First-principles data

crystal, space group, case, functional, E_surf [J/m^2]
Cu5O4(PO4)2(120), "P-1, no. 2", "outermost layer a half-occupied layer of O, subsurface O, a half-occupied layer of O and CuO2P", r2SCAN, 0.7
YbCrO3, Pnma, "(100) surface, ending in 2 O over Yb", r2SCAN, 1.7
iridium(V) fluoride(510), "C2/c, no. 15", "outermost layer F, subsurface a half-occupied layer of F, a half-occupied layer of F, F, 2 Ir and 4 F", r2SCAN+rVV10, 0.2
Ca2Rh3O8(31-1), "C2/m, no. 12", "outermost layer 2 O, subsurface Rh", r2SCAN, 1.1
Sc7AsS5, Cmcm, "(001) surface, ending in half a plane of ScAs over Sc", r2SCAN, 1.1
Fe6Ga2B(10-10), "P-62m, no. 189", "outermost layer Fe, subsurface Ga", r2SCAN, 1.8
Bi4Te5Se(100), "C2/m, no. 12", "outermost layer a half-occupied layer of TeSe, subsurface Bi", r2SCAN+rVV10, 0.4
olivine-type sodium tetrachlorozincate(100), -, "outermost layer Na, subsurface 2 Cl", r2SCAN, 0.2
Cs2CoO3(001), "Cmce, no. 64", "outermost layer CsO, subsurface CsO and Co", r2SCAN+U, 0.2
Nb2Mn3Ni(0001), "P6_3/mmc, no. 194", "outermost layer a half-occupied layer of Ni, subsurface Nb", r2SCAN, 2.8
MgZn2-type SmRu2(0001), -, "outermost layer a half-occupied layer of Ru, subsurface Sm", r2SCAN, 1.7
C5H9CdClN2S3(-111), "P-1, no. 2", "outermost layer 3 H, subsurface H", r2SCAN+rVV10, 0.1
CaAuP(0001), "P6_3/mmc, no. 194", "outermost layer a half-occupied layer of Ca, subsurface AuP", r2SCAN, 1.0
Zn2MnTa2O8, C2/c, "(010) surface, ending in 4 O over 2 O", r2SCAN+U, 1.1
Ba3Pt4In4(001), "Immm, no. 71", "outermost layer a half-occupied layer of BaPt2, subsurface Ba", r2SCAN, 0.7
Ba2LaRuO6(11-20), "R-3, no. 148", "outermost layer a half-occupied layer of O, subsurface O", r2SCAN, 1.0
Dy3CuGeS7(10-10), "P6_3, no. 173", "outermost layer S, subsurface S and Dy", r2SCAN, 0.7
MgCu2-type BaPt2(100), -, "outermost layer a half-occupied layer of Ba, subsurface 2 Pt", r2SCAN, 0.9
La2RhBi4, P-4m2, "(100) surface, ending in half a plane of LaBi2 over LaRhBi2", r2SCAN+rVV10, 0.9
yttrium dioxymonocyanamide(10-10), "P-3m1, no. 164", "outermost layer a half-occupied layer of CN2, subsurface YO", r2SCAN, 1.2
tau-Ni20AlB14(100), -, "outermost layer B, subsurface 4 B", r2SCAN, 1.9
EuAuIn4(001), "Cmcm, no. 63", "outermost layer a half-occupied layer of In, subsurface In and EuAuIn", r2SCAN, 0.8
BaCoN3(010), "C2/m, no. 12", "outermost layer BaCoN3, subsurface BaCoN3", r2SCAN, 0.5
Y3MnGaS7, P63, "(10-10) surface, ending in half a plane of Mn over S", r2SCAN, 0.7
trithorium tetranitride(0001), "R-3m, no. 166", "outermost layer N, subsurface Th", r2SCAN, 1.1
K2NaGaP2(010), "Ibam, no. 72", "outermost layer K, subsurface P", r2SCAN+rVV10, 0.3
BaSr5O6(111), "C2/m, no. 12", "outermost layer Sr2O2, subsurface BaSrO2", r2SCAN, 0.9
zeta′-Ag2Ga(10-10), -, "outermost layer Ag, subsurface Ga, Ag and Ag2Ga", r2SCAN, 0.9
K2NdP2S7(001), "P2_1/c, no. 14", "outermost layer KS, subsurface P", r2SCAN+rVV10, 0.6
NiGeO3(201), "Pmma, no. 51", "outermost layer O, subsurface O and O", r2SCAN+U, 0.5
LaCo3Ga2(20-21), "P6/mmm, no. 191", "outermost layer a half-occupied layer of Ga, subsurface 2 Co", r2SCAN, 1.4
FeB-type YbCu(210), -, "outermost layer Cu, subsurface Yb", r2SCAN, 0.9